DFT results

When Cs2SI4Br2 [I4/mmm] is calculated with r²SCAN+D3(BJ)-ATM, the electron band mass is 0.30 m0.
When Al$_{2}$B$_{3}$N$_{4}$P [#44] is calculated with PBEsol, the electron band mass is 0.51 m0.
When RbNaCdO$_{2}$ [#12] is calculated with MVS, the electron band mass is 0.33 m0.
When La$_{6}$MoO$_{12}$ [#148] is calculated with LDA (remark: doubtful), the electron band mass is 4.50 m0.
When Na$_{2}$YInI$_{6}$ [#146] is calculated with r²SCAN+rVV10+SOC, the electron band mass is 0.95 m0.
We ran MS0 on In$_{2}$IClBr$_{4}$ [#1] (remark: doubtful) and found that its electron band mass is 0.50 m0.
We ran r2SCAN on Cs$_{3}$AuBr$_{2}$ [#139] and found that its electron band mass is 0.51 m0.
We ran LMBJ on LiTaIrAl [#216] and found that its electron band mass is 0.32 m0.
We ran HSE06 on Ba$_{4}$PCl$_{5}$ [#71] and found that its electron band mass is 0.52 m0.
When Cs$_{2}$RbBi$_{3}$Te$_{2}$SSe$_{3}$ [#1] is calculated with PBEsol, the electron band mass is 0.16 m0.
When K$_{2}$CrOCl$_{5}$ [#8] is calculated with r2SCAN (remark: doubtful), the electron band mass is 8.32 m0.
We ran r2SCAN on Ag4C2S3O3 [Pm] and found that its electron band mass is 0.80 m0.
We ran r2SCAN on Ag3VTe4 [P-43m] (remark: doubtful) and found that its electron band mass is 3.16 m0.
We ran SG4 on KN$_{3}$ [#166] (remark: doubtful) and found that its electron band mass is 1.26 m0.
We ran r²SCAN+D3(BJ) on KLaSn$_{2}$O$_{6}$ [#44] and found that its electron band mass is 0.38 m0.
We ran MS-B86bl on HgMg2SSe2 [P3m1] and found that its electron band mass is 0.12 m0.
We ran optB88-vdW on RbKCaPbO$_{4}$ [#10] and found that its electron band mass is 0.33 m0.
We ran mBJ on CdHg$_{2}$Zn$_{2}$S$_{5}$ [#160] and found that its electron band mass is 0.21 m0.
When ZrHf$_{2}$S$_{2}$Se$_{4}$ [#164] is calculated with r2SCAN, the electron band mass is 0.51 m0.
We ran PBEsol on CsO4I [F-43m] and found that its electron band mass is 0.63 m0.
When Mo$_{2}$O$_{2}$BrCl$_{7}$ [#1] is calculated with r²SCAN+D3(BJ), the electron band mass is 1.82 m0.
We ran PBEsol on Ba$_{4}$PbO$_{5}$ [#79] and found that its electron band mass is 0.70 m0.
When Ti$_{4}$Pt$_{4}$In$_{2}$BiSb [#82] is calculated with r²SCAN+SOC (remark: doubtful), the electron band mass is 0.78 m0.
When half-Heusler HfPtGe is calculated with TASK, the electron band mass is 0.97 m0.